DFT results

polar orthorhombic Hf0.5Zr0.5O2(111) thin film (space group Pca2_1) with rhodium (111) top and bottom electrodes shorted together, single-domain ordered-alloy film of 6 cation layers, abrupt interfaces, fcc-Rh coherently strained to the film, cubic fluorite as the polarization reference; TASK on r²SCAN+rVV10 geometries (remark: the same calculation in HSE06 missed its lab check); EC − EF at the interface that the polarisation points away from 2.45 eV; electron barrier Φe at the interface with positive bound polarization charge 2.56 eV; hole barrier height for polarization directed away from the interface 2.87 eV; Schottky barrier for holes ΦBp (P toward the contact) 2.76 eV
InP (F-43m) with Se on 1.56% of the P sites (3.1×10²⁰ cm⁻³), periodic array of neutral dopants, at the undoped r2SCAN+rVV10 lattice, no spin-orbit coupling; LAK on r²SCAN geometries (remark: not checked against measurements; the sampled k-points may miss some valleys); EF − E_CBM 0.741 eV
gas-phase reaction Bi(NMe2)3 → Bi(NMe2)2 + NMe2; ωB97M(2)//PBE0-D3(BJ) (remark: not checked against measurements); bond dissociation enthalpy, ΔH_298 197.2 kJ/mol
cyclo[CCH(O)CHCH2CHCH]* → cyclo[CCH(O)CHCHCHCH]* + H* on Ir(211); r²SCAN+rVV10//rev-vdW-DF2 (remark: not checked against measurements); reaction energy for separately adsorbed reactants and products -0.38 eV
Al(C2H5)Cl* dissociation into AlCl* and C2H5* on the Al/Ni-terminated NiAl(110) surface; rev-vdW-DF2 (remark: this method puts whole depositions too far uphill); reaction energy for separately adsorbed reactants and products 0.60 eV
gas-phase reaction GaH2(SiMe3) → GaH2 + SiMe3; CCSD(T)//PBE0-D3(BJ) (remark: not checked against measurements); bond dissociation enthalpy, ΔH_298 291.6 kJ/mol
a-In–Ga–Zn–O with cation ratio In:Ga:Zn = 2:1:3, O atom (bonded to 2 In and 1 Zn; to 3 In and 1 Zn without the defect; 2.95 Å from the defect) at an O vacancy (charge +2; the missing O was bonded to 1 In and 2 Zn; nearest metals Zn at 2.2 Å, Zn at 2.3 Å, In at 2.4 Å, Zn at 3.1 Å and In at 3.1 Å); r2SCAN (remark: not checked against measurements; a learned potential made the glass; without the cell's charged background, about 0.2 eV higher per unit of positive charge; with the core hole its sign may differ); O 1s binding energy shift in the initial-state approximation, relative to the O mean in the pristine film 0.48 eV; change in the atom's initial-state O 1s binding energy on introducing the defect 0.25 eV
dissociation of an isolated GeOI molecule into GeI and O⁻ upon capture of a free electron; CCSD(T)//ωB97X-D3(BJ) (remark: not checked against measurements); Eth (thermochemical, 0 K) 2.82 eV
GaSb [F-43m, cubic], coherent (111) twin boundary, rotation twin, 3% compression along the plane normal, enthalpy at that constant normal stress, repeat distance 34 Å; r2SCAN (remark: not checked against measurements; a shift away from the gap comes only from the repetition); calculated band gap reduction 0.038 eV; ΔEv relative to the perfect crystal -0.003 eV; conduction band offset relative to the perfect crystal (positive upward) -0.041 eV
Br on Te's site in free-standing monolayer 2H-MoTe2; rev-vdW-DF2; stable defect charge q (EF = midgap) 1 e
La2CCl [R-3m, rhombohedral]; PBEsol; a_hex 3.811 Å; hexagonal lattice constant c 21.636 Å
diamond cubic Si [Fd-3m], Co on Si's site, charge -1, spin 1, about Cs symmetry, nucleus: Co with 4 Si at 2.31 to 2.33 Å, part of the defect and with the most spin; HSE06 (remark: not checked against measurements); e²Qq/h (⁵⁹Co) 69.0 MHz; EFG asymmetry parameter η 0.07